Calculated properties

Calculations on Ar trapped at a vacancy of Si in CoSi2 [Fm-3m] (Ar next to 4 Co and 6 Si) with r2SCAN yield a vibrational energy ħω of Ar in the fixed host (lowest of three modes) of 24 meV, a vibrational energy ħω of Ar in the fixed host (middle of three modes) of 24 meV and a vibrational energy ħω of Ar in the fixed host (highest of three modes) of 24 meV.